First-principles data

r²SCAN predicts that YGe3 (space group Cmcm) has a theoretical density of 6.160 g/cm^3, a mean nearest-neighbour (NN) spacing of 2.606 Å, a unit-cell edge length a of 4.022 Å, a unit cell dimension b of 21.11 Å, a unit-cell parameter c of 3.897 Å and a ⟨d_NN⟩ (Y site, 10-fold coordination) of 3.043 Å.
MACE-MPA-0 (machine-learned potential) gives Cd3Be3Se2Te4 (space group Cm) (remark: without LO-TO splitting) an ω_max(Γ) of 475 1/cm.
CHGNet 0.3.0 (machine-learned potential) gives InHfTi2N4 (space group P2/m) (+4.5% shear strain between [001] and [010]) an elastic strain energy of 2.388 meV per atom and a shear stress τ of 1.612 GPa.
PET-OMat-S (machine-learned potential) gives Sr2UCdO6 (space group Fm-3m) a lowest zone-centre optic mode frequency (negative when imaginary) of -196.8 1/cm.
In experiments on TiO2 (anatase, I41/amd), the refractive index is 2.55 (visible). GGA-PBEsol gives pyrite-type TiO2 (space group Pa-3) an optical absorption threshold at 10 per micron of 2.223 eV, a reflectivity R(λ = 589 nm) of 37.69 %, an index of refraction n for 589 nm light of 4.167, an extinction coefficient k at 589 nm of 0.232, an index of refraction n for 193 nm light of 2.228 and an extinction coefficient k at 193 nm of 1.827.
DFT-LDA predicts that NTe (space group Cmcm) (initial space group Cmcm) has a formation energy of 0.79 eV/atom.
rev-vdW-DF2 gives Ti2PtS6 (space group P-3m1) a bulk modulus of 43 GPa.
GGA-PBEsol gives WTeO6 (space group P-3) a formation energy of -1.56 eV/atom.
AM05 predicts that CePt (space group Pm-3m) (remark: doubtful: it includes the strain energy of another functional's geometry) has a total energy with respect to the Cmcm structure of 122.0 meV per atom.
Experimentally, unstrained Mg2SnS4 (orthorhombic, Pnma) has a density of 3.237 g/cm³ (single crystal, calculated from X-ray cell). HSE predicts that Mg2SnS4 (space group I-42m) (+1.2% (100) biaxial strain) has a unit-cell parameter c of 10.64 Å, a theoretical density of 2.720 g/cm^3, a mean nearest-neighbour (NN) spacing of 2.414 Å, a distance from sulfur to the closest atom in its first coordination shell of 2.394 Å, a first-shell S bond distance (max.) of 2.462 Å and an out-of-plane strain normal to (100) of -1.476 %.
HSE predicts that LiAlS2 (space group R3m) has a formation energy of -1.31 eV/atom.
AM05 predicts that Y3Sc3RhPbSi (space group P-6) (-3.6% (0001) biaxial strain) (remark: doubtful: the average over energy may be far from the value at the Fermi level itself, and can even change the other way) has a density of electronic states g(E) within roughly 0.2 eV on either side of the Fermi level of 1.061 states/eV per atom.